Calculated properties

trigonal Ti$_{6}$N [P$\bar{3}$1m], biaxially strained by +1% in the (0001) plane; WC; density of states N(E) averaged over approximately E$_{F}$ ± 0.2 eV 0.917 states/eV per atom